Calculated properties

We ran BEEF-vdW on Zr$_2$TiVS$_8$ (P-3m1, no. 164) and found that its maximum atom-resolved spin moment is 1.183 μ_B. When Cu2InAlS2Se2 (P1) (at 3 GPa) is calculated with PBEsol, the m$_h$* (harmonic average over directions) is 0.397 m0.